First-principles data

* MgZn2O3 (space group Cc), (010) surface, 9.6 Å film: HSE06 γ_surf 1.2 J/m^2
* Sc₆PTe₃Se₂ (space group C2/m, monoclinic), molybdenum on the scandium site (site 2 of 2), on 1 of 18 sublattice sites: r²SCAN (remark: doubtful: the result may have an error that comes from the set-up or the analysis) average distance from the impurity site to the 6 nearest atoms 2.772 angstrom
* NiCo₃Fe₁₂ (space group Pm3̄m, cubic): LDA heat of formation 0.0 eV per atom
* Ga₂BaGe₂ (space group P3̄m1, trigonal): TM density of electronic states g(E) within roughly 0.2 eV on either side of the Fermi level 0.231 states/eV per atom
* MoSiC₂ (space group R3m, rhombohedral), (112̄0) surface, thickness t = 7.7 Å: r²SCAN density of electronic states g(E) within roughly 0.2 eV on either side of the Fermi level 0.429 states/eV per atom
* W₂NaRb₃O₈ (space group P3̄m1, trigonal), arsenic on the oxygen site (2-fold site), on 1 of 16 sublattice sites: r²SCAN net spin magnetic moment per cell 1 μ_B, largest atomic spin magnetic moment 0.413 μ_B
* ZnNi₂SrF₈ (space group Cmmm, orthorhombic): HSEsol largest atomic spin magnetic moment 1.800 μ_B
* Zr₂Hf₂S₅Se₃ (space group P3m1, trigonal), neutral sulfur interstitial, vs. pure elements, 36 atoms/cell: rVV10 E_f 1.0 eV
* La6AlSb2, (10-10) film, about 7 Å thick (on the ordered crystal's own axes), with Lu for the outermost La: HSE06 electron work function 3.1 eV
* Cu2CdSiS4 (space group Pmn21), Au substituting for Cd, 1 in 4: r²SCAN unit-cell parameter a 7.581 angstrom, lattice parameter b 6.415 angstrom, lattice parameter c 6.244 angstrom, average distance from the impurity site to the 4 nearest atoms 2.506 angstrom, relative change in volume per atom -0.688 %
* Sn₂CaTe₃ (space group Immm, orthorhombic), (0 0 1) surface, thickness t = 13.4 Å: LDA (remark: doubtful: it includes the strain energy of another functional's geometry) γ_surf 0.5 J/m^2
* WTaSe₂Te₂ (space group P3m1, trigonal), neutral tellurium monovacancy (site 3 of 4), calculated in a cell of 36 atoms: r2SCAN+rVV10 density of electronic states g(E) within roughly 0.4 eV on either side of the Fermi level 0.395 states/eV per atom
* ScMoO2 (space group R-3m), (11-20) surface, 10.6 Å film: HSE06 computed bandgap 0.0 eV
* AuCoBaP (space group P4/nmm, tetragonal): PBEsol bulk modulus B 78 GPa
* Ti4InSbN2 (space group P-6m2), (11-20) surface, 6.3 Å film: r²SCAN electron work function 3.7 eV
* Ca2Mg2Cu, (11-20) film, about 8 Å thick (on the ordered crystal's own axes): r²SCAN density of electronic states g(E) within roughly 0.2 eV on either side of the Fermi level 0.808 states/eV per atom
* InPtRh₂ (space group P4/mmm, tetragonal), neutral platinum monovacancy, calculated in a cell of 32 atoms: rMS-RPBEl density of electronic states g(E) within roughly 0.4 eV on either side of the Fermi level 0.882 states/eV per atom
* PrNaO₂ (space group I4₁/amd, tetragonal): HSE06 largest atomic spin magnetic moment 1.899 μ_B
* GaInSSe (space group Cm, monoclinic), two-dimensional (2D) nanosheet, layer count 2: rev-vdW-DF2 (remark: doubtful) ionization energy 5.6 eV
* Zr₂Al₄C₅ (space group R3̄m, rhombohedral), bismuth on the aluminum site (site 1 of 2), on 1 of 12 sublattice sites: HSE06 (remark: doubtful: it includes the strain energy of another functional's geometry) energy of substitution 3.8 eV
* Nb3As2P (space group Imm2), neutral As-on-P antisite, 36-atom cell, from the pure elements: PBEsol E_f 0.7 eV
* Ir₂Mo (space group Pnma, orthorhombic), (1 0 0) surface, thickness t = 9.5 Å: GAM electron work function 4.7 eV
* CdHg2Zn2S5 (space group R3m), (11-20) surface, 6.0 Å film: r²SCAN computed bandgap 1.9 eV
* MnNaCs₂H₆ (space group P3̄m1, trigonal), neutral cesium monovacancy, calculated in a cell of 30 atoms: MS2 net spin magnetic moment per cell 7 μ_B, largest atomic spin magnetic moment 2.312 μ_B